Calculated properties

According to HSE, La2ScO2 in I4/mmm has an enthalpy of formation of -2.08 eV atom⁻¹.
According to HSE03, MnWC2 in P63/mmc (keeping the MnWN2 lattice) has a magnetic moment of 0.75 μ_B/atom.